LDA (VWN) run on CsCl-type LiAg [Pm-3m] finished: electronic density of states near the Fermi level (within about 0.2 eV) = 0.304 states/eV per atom
PBEsol run on HfC (hafnium carbide) [Fm-3m, No. 225], constrained to the TaC lattice finished: electronic density of states near the Fermi level (within about 0.2 eV) = 0.137 states/eV per atom
LDA run on TiWC [P3m1, No. 156] finished: electronic density of states near the Fermi level (within about 0.2 eV) = 0.375 states/eV per atom, average Fermi velocity = 2.196 10⁵ m/s, direction-averaged ω_p = 1.726 eV, in-plane Drude plasma frequency = 1.608 eV, free-carrier plasma energy in the c direction = 1.941 eV, orientation-averaged ρλ product = 43.21 10⁻¹⁶ Ω m²
PW91 run on BaGa2H2 [P-3m1] finished: electronic density of states near the Fermi level (within about 0.2 eV) = 0.051 states/eV per atom
PBE run on AlWMoNi [F-43m] finished: electronic density of states near the Fermi level (within about 0.2 eV) = 0.840 states/eV per atom, average Fermi velocity = 3.065 10⁵ m/s
r²SCAN run on rock-salt niobium carbide [Fm-3m, No. 225], at 1.5 gigapascals finished: electronic density of states near the Fermi level (within about 0.2 eV) = 0.351 states/eV per atom, average Fermi velocity = 8.483 10⁵ m/s, direction-averaged ω_p = 7.695 eV, orientation-averaged ρλ product = 7.135 10⁻¹⁶ Ω m²
PBE run on rock-salt titanium carbide finished: electronic density of states near the Fermi level (within about 0.2 eV) = 0.147 states/eV per atom, direction-averaged ω_p = 3.594 eV, orientation-averaged ρλ product = 23.63 10⁻¹⁶ Ω m²
PBEsol run on LaIn2 [P6_3/mmc, No. 194] finished: electronic density of states near the Fermi level (within about 0.2 eV) = 0.673 states/eV per atom, direction-averaged ω_p = 3.451 eV, in-plane Drude plasma frequency = 3.259 eV, free-carrier plasma energy in the c direction = 3.806 eV, orientation-averaged ρλ product = 17.59 10⁻¹⁶ Ω m², basal-plane ρλ = 22.56 10⁻¹⁶ Ω m²
r²SCAN run on TiTaRu2 [P4/mmm, No. 123] finished: electronic density of states near the Fermi level (within about 0.2 eV) = 0.724 states/eV per atom, average Fermi velocity = 3.127 10⁵ m/s
LDA run on ZrAg2Zn [Fm-3m] finished: electronic density of states near the Fermi level (within about 0.2 eV) = 0.345 states/eV per atom, average Fermi velocity = 5.933 10⁵ m/s, modulus of rigidity (Hill average) = 27.00 GPa, modulus of elasticity (Hill average) = 76.05 GPa, second-order elastic constant C11 = 149.1 GPa, second-order elastic constant C12 = 133.2 GPa
PW91 run on AuCd-type MoIr finished: electronic density of states near the Fermi level (within about 0.2 eV) = 0.695 states/eV per atom, average Fermi velocity = 5.610 10⁵ m/s
LDA run on Ti2ZrC3 [I4/mmm, No. 139] finished: electronic density of states near the Fermi level (within about 0.2 eV) = 0.134 states/eV per atom
PBEsol run on Nb3Au [Pm-3n], on the lattice of Nb3Ga finished: electronic density of states near the Fermi level (within about 0.2 eV) = 1.326 states/eV per atom
LDA run on hexagonal WC [P-6m2], at 5 GPa finished: electronic density of states near the Fermi level (within about 0.2 eV) = 0.148 states/eV per atom, direction-averaged ω_p = 3.485 eV, in-plane Drude plasma frequency = 3.545 eV, free-carrier plasma energy in the c direction = 3.364 eV, orientation-averaged ρλ product = 23.30 10⁻¹⁶ Ω m², basal-plane ρλ = 22.00 10⁻¹⁶ Ω m²
r²SCAN run on CsCl-type ZnAu finished: electronic density of states near the Fermi level (within about 0.2 eV) = 0.222 states/eV per atom, average Fermi velocity = 15.90 10⁵ m/s
PBE run on MoZr3N4 [P-6m2, No. 187] finished: electronic density of states near the Fermi level (within about 0.2 eV) = 0.551 states/eV per atom
LDA run on WNbCSi [P3m1, No. 156] finished: electronic density of states near the Fermi level (within about 0.2 eV) = 0.664 states/eV per atom, average Fermi velocity = 2.959 10⁵ m/s
PBEsol run on B2AlPSb2 [I-4m2, No. 119] finished: electronic density of states near the Fermi level (within about 0.2 eV) = 0.267 states/eV per atom
LDA run on A15 Mo3Si [Pm-3n] finished: electronic density of states near the Fermi level (within about 0.2 eV) = 0.489 states/eV per atom
RPBE run on IrAl3 [P6_3/mmc, No. 194], (0001) biaxial strain, ε_∥ = -4.5%, ε_⊥ = 0 finished: electronic density of states near the Fermi level (within about 0.2 eV) = 0.232 states/eV per atom, elastic strain energy = 94.55 meV/atom, average in-plane stress (σ_xx + σ_yy)/2 (tensile > 0) = -23.81 GPa
PBE run on B2 ScRu [Pm-3m], -1% biaxial strain in the (001) plane finished: electronic density of states near the Fermi level (within about 0.2 eV) = 0.926 states/eV per atom, average Fermi velocity = 5.179 10⁵ m/s, elastic strain energy = 2.588 meV/atom, average in-plane stress (σ_xx + σ_yy)/2 (tensile > 0) = -2.608 GPa
LDA run on Heusler LuNi2Sn [Fm-3m] finished: electronic density of states near the Fermi level (within about 0.2 eV) = 0.619 states/eV per atom, average Fermi velocity = 4.036 10⁵ m/s
r²SCAN run on A15 Mo3Al [Pm-3n], at 12 GPa finished: electronic density of states near the Fermi level (within about 0.2 eV) = 0.383 states/eV per atom
PBE run on cubic Laves phase SrPd2 finished: electronic density of states near the Fermi level (within about 0.2 eV) = 0.426 states/eV per atom
PBEsol run on body-centered cubic barium, at 6 gigapascals finished: electronic density of states near the Fermi level (within about 0.2 eV) = 1.122 states/eV per atom
LDA run on D022 hafnium trialuminide finished: electronic density of states near the Fermi level (within about 0.2 eV) = 0.311 states/eV per atom, average Fermi velocity = 6.492 10⁵ m/s
r²SCAN run on TiTa3 [Cmmm] finished: electronic density of states near the Fermi level (within about 0.2 eV) = 1.529 states/eV per atom, average Fermi velocity = 3.494 10⁵ m/s, direction-averaged ω_p = 6.400 eV, orientation-averaged ρλ product = 5.626 10⁻¹⁶ Ω m²
LDA run on rutile iridium oxide, ε_biax = -1.2% in the (001) plane finished: electronic density of states near the Fermi level (within about 0.2 eV) = 0.452 states/eV per atom
LDA run on NiCu2In [F-43m, No. 216], constrained to the NiCu2Al lattice finished: electronic density of states near the Fermi level (within about 0.2 eV) = 0.360 states/eV per atom, average Fermi velocity = 9.114 10⁵ m/s, maximum site-projected spin moment = 0.000 Bohr magnetons
PBEsol run on L10 NiCu (remark: doubtful) finished: electronic density of states near the Fermi level (within about 0.2 eV) = 1.165 states/eV per atom
LDA (VWN) run on Ni2C [I4/mcm] (remark: doubtful) finished: electronic density of states near the Fermi level (within about 0.2 eV) = 0.382 states/eV per atom
AM05 run on NiAs-type rhodium monotelluride finished: electronic density of states near the Fermi level (within about 0.2 eV) = 0.632 states/eV per atom